Calculated properties

amorphous InGaZnO$_4$ cooled from the melt at 270 K/ps, O atom (bonded to 1 In, 1 Ga and 2 Zn; 3.03 Å from the defect) at an O vacancy (charge +2; the missing O was bonded to 1 In and 3 Zn; nearest metals Zn at 1.9 Å, Zn at 2.1 Å, In at 2.6 Å, Zn at 2.9 Å and Ga at 3.3 Å) by LAK on r2SCAN geometries (remark: such values missed their lab check; a learned potential made the glass; includes a lasting rearrangement of the glass) => quadrupole coupling C_Q of ¹⁷O -2.64 MHz
single gas-phase pair of neutral Na and Ga atoms, lowest electronic state found, head-on collision, by centre-of-mass energy by scalar-relativistic MP2 (remark: not checked against measurements) => distance of closest approach (at 1 eV) 2.083 Å, distance of closest approach (at 3 eV) 1.803 Å, distance of closest approach (at 10 eV) 1.432 Å, distance of closest approach (at 30 eV) 1.136 Å, distance of closest approach (at 100 eV) 0.876 Å, distance of closest approach (at 300 eV) 0.657 Å
gaseous WCl5(NHMe)⁺, doublet, cation of: pentachloro(methylamido)tungsten by ωB97X-D3(BJ) (remark: the ion is at best metastable) => highest Hirshfeld spin population on one Cl atom 0.03, Hirshfeld spin population on the methylamido ligand 0.92
amorphous mixed oxide of indium, gallium and zinc in the atomic proportions 5:1:6, O atom (bonded to 3 In and 1 Zn at 1.98 to 2.38 Å), defect-free, quenched sample 2 by DFT (r2SCAN) (remark: such values missed their lab check; a learned potential made the glass) => quadrupole coupling C_Q of ¹⁷O -1.71 MHz, field-gradient asymmetry η 0.37
surface reaction C$_2$H$_6$_ads → C$_2$H$_5$_ads + H_ads on CoSi(100), Co/Si termination by harmonic transition-state theory on rev-vdW-DF2 (remark: this method missed its lab check on barriers) => log10 of the forward rate constant in s⁻¹ (200 °C) 5.7, log10 of the forward rate constant in s⁻¹ (300 °C) 6.8, log10 of the forward rate constant in s⁻¹ (400 °C) 7.6, log10 of the backward rate constant in s⁻¹ (300 °C, per site at unit coverages) 8.9, log10 of the reaction probability per collision from the gas (300 °C) -4.8
2H-MoS$_2$, substitutional boron on the molybdenum site by r2SCAN+rVV10 (remark: this charge state isn't settled) => Bader charge of the B atom (defect charge -1) 1.61 e
HCl adspecies on the Si termination of NiSi$_2$(111) by r2SCAN+rVV10//rev-vdW-DF2 (remark: the same calculation in rev-vdW-DF2 missed its lab check) => adsorption energy (negative if bound) -0.20 eV
amorphous In-Zn-O with In:Zn = 1:1, O atom (bonded to 1 In and 3 Zn; 2.58 Å from the defect) at an O vacancy holding two H (charge 0; as two H on metals; the missing O was bonded to 4 In; nearest metals In at 2.1 Å, In at 2.2 Å, In at 2.2 Å, In at 2.3 Å and Zn at 3.5 Å) by DFT (r2SCAN) (remark: not checked against measurements; a learned potential made the glass; with the core hole its sign may differ) => initial-state O 1s binding-energy shift (relative to its element's mean in the defect-free film) -0.10 eV, initial-state O 1s binding-energy shift (relative to the same atom without the defect) -0.18 eV